[PBEsol] HfGeSi₂O₈ (space group Pm): mean Hf-site bond distance (CN = 6) = 2.034 angstrom
[PBEsol] Li₂NiHfS₄ (space group P2/m): mean Hf-site bond distance (CN = 6) = 2.525 angstrom